DFT results

We ran r2SCAN+rVV10 on Bi₂₄OsSb₇S₄₈ [P1] and found that its formation enthalpy is -0.4 eV atom⁻¹.
We ran r²SCAN on SmHfF7 [P21] and found that its formation enthalpy is -4.3 eV atom⁻¹.
When In17GaMo3O36 [P1] is calculated with HSE06, the formation enthalpy is -1.7 eV atom⁻¹.
When ThCu₅Sn [Pnma] is calculated with r²SCAN, the formation enthalpy is -0.2 eV atom⁻¹.
When SmAgO₂ [R3̄m] is calculated with r²SCAN, the formation enthalpy is -2.4 eV atom⁻¹.
We ran r2SCAN+rVV10 on I-Cu₂MoS₄ and found that its formation enthalpy is -0.5 eV atom⁻¹.
We ran r²SCAN on Fe₃Co₄Ga [P4/mmm] and found that its formation enthalpy is -0.2 eV atom⁻¹.
When NiAl₁₅W₈O₄₈ [C2] is calculated with HSE06, the formation enthalpy is -2.6 eV atom⁻¹.
We ran HSE06 on Ba₃GeO₅ [I4/mcm] and found that its formation enthalpy is -2.6 eV atom⁻¹.
When VRuP₂ [Pmc2₁] is calculated with r²SCAN, the formation enthalpy is -0.7 eV atom⁻¹.
When Fe2BeSi [I4/mmm] is calculated with r²SCAN, the formation enthalpy is -0.2 eV atom⁻¹.
When Fe3PtN [Pm-3m] is calculated with r²SCAN, the formation enthalpy is -0.2 eV atom⁻¹.